Calculated properties

Bi substituting for Te (site 2 of 4) in a sheet of TaMoTe4 (1 in 24) was studied in HSEsol, where its average DOS within approximately ±0.4 eV of the Fermi level equals 0.266 states/eV per atom.

Within PET-MAD-S 1.6 (machine-learned potential), neutral antisite Sb on the Pd sublattice (site 3 of 3) in ordered LaPd2Sb1.5As0.5 (P-4m2, no. 115) (30-atom cell, from the pure elements) is found to have an E_form of 2.55 eV.

Within PET-OMat-S (machine-learned potential), PbSe2Sn3Te2 (Fmm2, no. 42) is found to have a max. Γ phonon freq. (computed cell) of 114.2 cm^-1 and a mixing energy relative to Pb2SeTe and Sn2SeTe in the Pmm2 structure of 4.640 meV atom⁻¹.

BaCuSi (P213, no. 198) was studied in PBEsol, where its average DOS within approximately ±0.4 eV of the Fermi level equals 0.559 states/eV per atom, its G_Hill equals 24.74 GPa, its E_VRH equals 64.89 GPa, its C11 equals 85.32 GPa, its C12 equals 43.48 GPa and its C44 equals 27.67 GPa.

Within GAM, a neutral C vacancy (next to 6 Nb) in CNbSnTi (P-3m1, no. 164) (32-atom cell) is found to have an average DOS within approximately ±0.4 eV of the Fermi level of 0.505 states/eV per atom.

Within MACE-MPA-0 (machine-learned potential), As4Pd2Sr (I4/mmm, no. 139) is found to have a max. Γ phonon freq. (computed cell) of 243.7 cm^-1.

Within HSEsol, a neutral Bi vacancy in Bi3Se3O (P63/m) (28-atom cell) (remark: doubtful) is found to have an average DOS within approximately ±0.4 eV of the Fermi level of 0.154 states/eV per atom.

Within HSE06, the (11-20) surface of Cd4HgS4Se (R3m) (8.3 Å film) is found to have a CBM depth below vacuum of 4.13 eV.

FeNi4Pt4 (I4/mmm, no. 139) was studied in r2SCAN (remark: doubtful: it includes the strain energy of another functional's geometry), where its mixing energy relative to Fe5Pt4 and Ni5Pt4 in the I4/mmm structure equals -73.39 meV atom⁻¹.

AgGe3Sr (I4mm, no. 107) was studied in PET-OMat-S (machine-learned potential), where its bulk modulus B0 equals 58 GPa.

SiTaTi(101) surface (P4/nmm, no. 129) (9.6 Å film) was studied in HSE06, where its calculated band gap equals 0.00 eV.

The (100) surface of YCo2Si2 (I4/mmm) (3.8 Å film) was studied in MS-B86bl (remark: doubtful: it includes the strain energy of another functional's geometry), where its surface energy γ equals 2.24 J m-2.